DFT results

SrYAuS3 (Cmcm) / r²SCAN / theoretical slope of the minimum direct gap vs. ln(V/V$_{0}$) -0.54 eV / K 58.8 GPa
LaScPd2Si2 (P-3m1) / r²SCAN / bulk modulus B$_{0}$ 114 GPa
AcCrOsO$_{6}$ (P312, trigonal), 189Os nuclear gamma resonance (NGR) spectrum / r²SCAN / Os Mössbauer isomer shift with respect to the ¹⁸⁹Ir source -0.75 mm/s
Rb$_{2}$Mg$_{3}$O$_{4}$ (C2/c, monoclinic) / r²SCAN / energy above the convex hull 31 meV atom⁻¹ / cohesive energy (E$_{coh}$) 4.31 eV per atom / D$_{calc}$ 3.64 g/cm3
C$_{32}$H$_{26}$N$_{2}$O$_{12}$ (P-1, triclinic) / r2SCAN+rVV10 / energy above the convex hull 208 meV atom⁻¹ / cohesive energy (E$_{coh}$) 5.23 eV per atom / D$_{calc}$ 1.61 g/cm3
C$_{15}$H$_{19}$NO$_{3}$S (P-1, triclinic) / r2SCAN with spin–orbit coupling / spin splitting ΔE$_{VB}$ 0.00 meV / spin-splitting parameter α of the valence band 0.00 eV Å / SOC-induced conduction-band spin splitting 0.00 meV / conduction-band spin-splitting constant α 0.00 eV Å
PtAg$_{2}$Au$_{6}$ (C2/m, monoclinic) / r²SCAN / silver electric field gradient (V$_{zz}$) 1.18 ×10²¹ V/m² / electric field gradient asymmetry η at the silver nucleus 0.33
LaZrAl$_{4}$ (F-43m, cubic) / r²SCAN / modulus of rigidity (G) 59.4 GPa / modulus of elasticity 146 GPa / Poisson's ratio ν 0.23 / D$_{calc}$ 4.66 g/cm3 / K 89.7 GPa / universal anisotropic index 0.08